Simulation summary

* HfCp2Me2 adsorbed on Ru(0001), with a quarter layer of O in hcp hollows (2×2), adsorbed without dissociation, 0.99/nm²: rev-vdW-DF2 (remark: at best metastable, as a reacted form is lower in r2SCAN+rVV10) min. d(C–Ru), adsorbate C to surface Ru 2.16 Å